the V$_{12}$Cu$_3$Ga$_5$N$_4$ (02$\bar{2}$1) surface (R3) was studied in r²SCAN, where its E$_{surf}$ equals 2.50 J/m2. the LiAlTiSe$_4$ (100) surface (I$\bar{4}$) was studied in r²SCAN, where its E$_{surf}$ equals 0.39 J/m2. wurtzite MgTe (P6$_3$mc) was studied in the relaxation of a second structure type (r2SCAN+rVV10), where its ΔE$_g$ (DFT, original phase → rock salt) equals -2.17 eV and its change in volume ΔV/V$_0$ upon conversion to the B1 (rock salt) phase equals -22.2 %. Within r²SCAN, the Fe$_{11}$Co$_2$Pd$_3$ (310) surface (Pm$\bar{3}$m) is found to have an E$_{surf}$ of 2.36 J/m2. ilmenite-type MgGeO3 (R-3) was studied in r²SCAN, where its net spin moment equals 0.00 Bohr magnetons per atom. Within PBEsol, the LuFeGe$_2$ (150) surface (Cmcm) (no spin) is found to have an electron work function of 4.32 eV. Within PBEsol+DMFT at 600 K, CoGeS$_3$ (C222$_1$) (double counting: following, bands: pbesol, kelvin: 600) is found to have a magnetic-ion contribution to the states at the poorer edge of the DMFT gap (0 if there is no gap or a wide band sets it) of 41 %. Within r²SCAN, MgAl2SnO6 (P1) is found to have a ΔH$_f$ of -2.78 eV per atom.